As measured, In0.25Ga0.75As (alloy, F-43m) has a band gap of 1.18 eV (film, strained on GaAs, optical measurement).
Task: estimate the r²SCAN result for InGa3As4 (space group P-43m).
Answer: band gap at 300 K in r2SCAN+rVV10 0.51 eV

Experimentally, Al0.8Ga0.2Sb (alloy, F-43m) has a band gap of 1.49 eV (300 K, cast ingot, p-type 8.6e17 to 2.8e18 cm-3, optical).
Task: estimate the r²SCAN result for orthorhombic Al₄GaSb₅ (space group Imm2).
Answer: band gap at 300 K in r2SCAN+rVV10 1.15 eV

In experiments on InP (F-43m), the band gap is 1.35 eV (300 K).
Task: estimate the r²SCAN result for zincblende indium monophosphide.
Answer: band gap at 300 K in r2SCAN+rVV10 0.92 eV